Calculated properties

Task: estimate the r²SCAN+rVV10 result for perovskite BaTiO3 with 4 Y for Ba and 4 Al for Ti in 8 formula units (one quasi-random cell, stress-free, space group P1) (remark: not checked against measurements).
Answer: mean bond length of Ba 2.748 Å, shortest bond of Ba 2.572 Å, effective coordination number of Ba 10.9, largest displacement of Ba from its ideal site 0.07 Å, mean bond length of Y 2.439 Å and shortest bond of Y 2.303 Å

Q: What does r²SCAN+rVV10 give for a perovskite BaTiO3/BaSnO3 (110) superlattice (2 and 2 cation planes in turn, stress-free, space group Pma2) (remark: not checked against measurements)?
A: The mean bond length of Ba is 2.872 Å, the shortest bond of Ba is 2.776 Å, the effective coordination number of Ba is 11.9, the largest displacement of Ba from its ideal site is 0.09 Å, the mean bond length of Ti is 1.953 Å and the shortest bond of Ti is 1.822 Å.

Task: estimate the r²SCAN+rVV10 result for (Sc, Nb) co-doped BaTiO3 perovskite (1 Sc and 1 Nb on Ti sites per 8 f.u.) (lowest in energy of the arrangements tried, relaxed to σij = 0, Cm space group) (remark: not checked against measurements).
Answer: mean bond length of Ba 2.850 Å, shortest bond of Ba 2.766 Å, effective coordination number of Ba 11.9, largest displacement of Ba from its ideal site 0.13 Å, mean bond length of Ti 1.945 Å and shortest bond of Ti 1.828 Å

Task: estimate the r²SCAN+rVV10 result for perovskite BaZrO3 with 2 Sc substituting for Zr and 1 O vacancy per 8 formula units (lowest-energy configuration found, relaxed to zero stress, space group P4/mmm) (remark: not checked against measurements; its symmetry isn't settled).
Answer: mean bond length of Ba 2.950 Å, shortest bond of Ba 2.872 Å, effective coordination number of Ba 11.4, largest displacement of Ba from its ideal site 0.03 Å, mean bond length of Zr 2.097 Å and shortest bond of Zr 2.072 Å